{"formula": "Pt₇Ti", "sg": "C2/m", "case": "niobium atom occupying a titanium lattice site (Nb_Ti), on 1 of 4 sublattice sites", "xc": "DFT (PBEsol)", "substitutional energy [eV]": 0.8}
{"formula": "ordered In₀.₇₅Ga₀.₂₅As", "sg": "Amm2", "case": "cadmium atom occupying an indium lattice site (Cd_In) (site 2 of 4), on 1 of 12 sublattice sites", "xc": "r2SCAN+rVV10", "substitutional energy [eV]": 0.9}
{"formula": "In₇Pd₃", "sg": "Im3̄m", "case": "tin atom occupying an indium lattice site (Sn_In) (4-fold site), on 1 of 28 sublattice sites", "xc": "DFT (PBEsol)", "remark": "doubtful", "substitutional energy [eV]": 0.1}
{"formula": "hexagonal La2O3", "sg": "P-3m1", "case": "Cd substituting for La, 1 in 18", "xc": "DFT (r2SCAN)", "substitutional energy [eV]": 8.2}
{"formula": "AlPSi", "sg": "P3m1", "case": "indium atom occupying an aluminum lattice site (In_Al) (next to 3 P and 1 Si), on 1 of 18 sublattice sites", "xc": "PET-OMat-S (machine-learned potential)", "substitutional energy [eV]": 0.8}
{"formula": "InNa₅S₄", "sg": "P2₁/m", "case": "aluminum atom occupying an indium lattice site (Al_In), on 1 of 4 sublattice sites", "xc": "hybrid DFT (HSE06)", "remark": "doubtful: it includes the strain energy of another functional's geometry", "substitutional energy [eV]": -1.4}
{"formula": "BaCl₂O₈", "sg": "Fddd", "case": "phosphorus atom occupying an oxygen lattice site (P_O) (2-fold site), on 1 of 32 sublattice sites", "xc": "DFT (PBEsol)", "remark": "doubtful: it relaxed to a cell whose proportions differ from the given one's by over 8%", "substitutional energy [eV]": 4.6}
{"formula": "211 MAX phase AlCTi₂", "case": "tin atom occupying a titanium lattice site (Sn_Ti), on 1 of 16 sublattice sites", "xc": "DFT (r2SCAN)", "substitutional energy [eV]": 3.8}
{"formula": "As₃Cs₂Mo₃", "sg": "P6̄m2", "case": "phosphorus atom occupying an arsenic lattice site (P_As) (site 2 of 2), on 1 of 12 sublattice sites", "xc": "hybrid DFT (HSE06)", "substitutional energy [eV]": -0.3}
{"formula": "Cu₂GeMnS₄", "sg": "I4̄2m", "case": "cadmium atom occupying a copper lattice site (Cd_Cu), on 1 of 8 sublattice sites", "xc": "DFT (PBEsol)", "substitutional energy [eV]": 0.2}
{"formula": "PtAg3", "sg": "Pm-3m", "case": "Ni substituting for Ag, 1 in 24", "xc": "PET-OMat-S (machine-learned potential)", "substitutional energy [eV]": 0.6}
{"formula": "Y4Rh3Pd", "sg": "P4/mmm", "case": "Ni substituting for Rh (site 3 of 3), 1 in 12", "xc": "BEEF-vdW", "substitutional energy [eV]": 1.0}
{"formula": "Sc3AsTe3", "sg": "P21/m", "case": "Sb substituting for As, 1 in 4", "xc": "DFT (PBEsol)", "substitutional energy [eV]": 1.0}
{"formula": "Rb2Ag2SeTe", "sg": "P-6m2", "case": "Pt substituting for Ag (next to 3 Te), 1 in 8", "xc": "r2SCAN+rVV10", "substitutional energy [eV]": 0.5}
{"formula": "BMo", "sg": "C2/c", "case": "zirconium atom occupying a molybdenum lattice site (Zr_Mo), on 1 of 14 sublattice sites", "xc": "optB86b-vdW", "remark": "doubtful: it includes the strain energy of another functional's geometry", "substitutional energy [eV]": -0.6}
{"formula": "ordered Ga₀.₆₂₅Al₀.₃₇₅P₀.₇₅As₀.₂₅", "sg": "Cm", "case": "carbon atom occupying a phosphorus lattice site (C_P) (site 4 of 6), on 1 of 12 sublattice sites", "xc": "DFT (PBEsol)", "substitutional energy [eV]": 2.8}